{"formula": "monoclinic ZrO2(-111) ALD starting surface with 4.5 bridging hydroxyls (OH) per nm²", "case": "reaction O-Hf(C5H5)(NMe2)2* + H2O → O-Hf(C5H5)(NMe2)(OH)* + HNMe2 (co-reactant's ligand exchange; following O-H* + HfCp(NMe2)3 → O-Hf(C5H5)(NMe2)2* + HNMe2; the grafted Hf is bonded to two O of the surface), 1.33 nm² surface cell", "xc": "r2SCAN+rVV10", "Bader charge of the reacting Hf atom at the transition state [e]": 2.50, "Bader charge of the reacting N atom at the transition state [e]": -1.22, "Bader charge of the reacting O atom at the transition state [e]": -1.29, "Bader charge of the reacting H atom at the transition state [e]": 0.58}
{"formula": "amorphous HfO2 surface with an OH density of 6.7 nm⁻²", "case": "reaction OH* + iPrOH → OiPr* + H2O (iPrOH = isopropanol), 1.19 nm² supercell", "xc": "r2SCAN+rVV10", "remark": "one patch of a glass that a learned potential made", "Bader charge of the reacting Hf atom at the transition state [e]": 2.74, "Bader charge of the reacting H atom at the transition state [e]": 0.62}
{"formula": "clean Cu(111)", "case": "reaction HfCp(NMe2)3 → Hf(C5H5)(NMe2)2* + NMe2* (HfCp(NMe2)3 = (cyclopentadienyl)tris(dimethylamido)hafnium) at a full inhibitor layer of methanesulfonic acid (bound by MeSO3H → CH3SO3* + ½ H2; 5.4 per nm²), 1.48 nm² supercell", "xc": "r2SCAN+rVV10", "remark": "a surface atom is drawn up, over an unknown barrier; an inhibitor lifts off the surface, over an unknown barrier; an unconfirmed saddle; includes a rearrangement of the surface; the inhibitors move aside, over an unknown barrier; the reference layer relaxed to a lower form", "Bader charge of the reacting Hf atom at the transition state [e]": 2.40, "Bader charge of the reacting N atom at the transition state [e]": -1.16}
{"formula": "amorphous SiO2 with 4.1 OH per nm²", "case": "reaction O-H* + HfCpCl3 → O-Hf(C5H5)Cl2* + HCl (HfCpCl3 = trichloro(cyclopentadienyl)hafnium) at a full inhibitor layer of bis(dimethylamino)dimethylsilane (bound by SiMe2(NMe2)2 + H* → SiC4H12N* + C2H7N; 2.1 per nm²), 1.45 nm² cell", "xc": "r2SCAN+rVV10", "remark": "one patch of a glass that a learned potential made; the slab has a lower form", "Bader charge of the reacting Hf atom at the transition state [e]": 2.42, "Bader charge of the reacting Cl atom at the transition state [e]": -0.55}
{"formula": "(0001) surface of β-Si3N4 with 6.0 NH2 nm⁻² and 6.0 NH nm⁻²", "case": "etch step (*N)HfF3 + HCl(g) → *NH + HfClF3(g) (HCl breaking the last Hf-N back bond; once the site has reacted with 2 HF; Hf in place of the reacting Si atom; the site also has a dative bond to *NH2), 1.50 nm² surface cell", "xc": "r2SCAN+rVV10", "Bader charge of the reacting Hf atom at the transition state [e]": 2.74, "Bader charge of the reacting Cl atom at the transition state [e]": -0.46, "Bader charge of the reacting H atom at the transition state [e]": 0.35}
{"formula": "clean Mo(110)", "case": "reaction HfCl4 → HfCl3* + Cl* at a full inhibitor layer of aniline (bound by aniline → C6H6N* + ½ H2; 2.6 per nm²), less one molecule per cell,, 1.54 nm² supercell", "xc": "r2SCAN+rVV10", "Bader charge of the reacting Hf atom at the transition state [e]": 1.91, "Bader charge of the reacting Cl atom at the transition state [e]": -0.67}
{"formula": "clean Ru(0001)", "case": "reaction HfCl4 → HfCl3* + Cl* at a full inhibitor layer of trimethoxy(propyl)silane (bound by Si(nPr)(OMe)3 → SiC6H15O3* + ½ H2; 1.9 per nm²), less one molecule per cell,, 1.57 nm² supercell", "xc": "r2SCAN+rVV10", "Bader charge of the reacting Hf atom at the transition state [e]": 2.04, "Bader charge of the reacting Cl atom at the transition state [e]": -0.58}
{"formula": "adsorbate-free (111) surface of CoSi2 whose outermost trilayer is Si-Co-Si", "case": "reaction Hf(NMe2)4 → Hf(NMe2)3* + NMe2* (Hf(NMe2)4 = tetrakis(dimethylamido)hafnium), 1.10 nm² supercell", "xc": "r2SCAN+rVV10", "remark": "crowded by its periodic images", "Bader charge of the reacting Hf atom at the transition state [e]": 2.11, "Bader charge of the reacting N atom at the transition state [e]": -1.46}
{"formula": "amorphous InGaZnO4 with 6.9 OH per nm²", "case": "reaction O-Hf(NMe2)3* + H2O → O-Hf(NMe2)2(OH)* + HNMe2 (co-reactant's ligand exchange; following O-H* + Hf(NMe2)4 → O-Hf(NMe2)3* + HNMe2; the grafted Hf is bonded to one O and one OH of the surface), 1.16 nm² cell", "xc": "r2SCAN+rVV10", "remark": "one patch of a glass that a learned potential made; other bonds change too; the saddle covers only a later part of the step", "Bader charge of the reacting Hf atom at the transition state [e]": 2.59, "Bader charge of the reacting N atom at the transition state [e]": -1.12}
{"formula": "clean W(110)", "case": "reaction Hf(OiPr)4 → Hf(OiPr)3* + OiPr* (Hf(OiPr)4 = tetraisopropoxohafnium) at a full inhibitor layer of butanethiol (bound by BuSH → C4H9* + S* + ½ H2; 2.7 per nm²), less one molecule per cell,, 1.48 nm² supercell", "xc": "r2SCAN+rVV10", "remark": "an unconfirmed saddle; the inhibitors move aside, over an unknown barrier", "Bader charge of the reacting Hf atom at the transition state [e]": 2.41, "Bader charge of the reacting O atom at the transition state [e]": -1.16}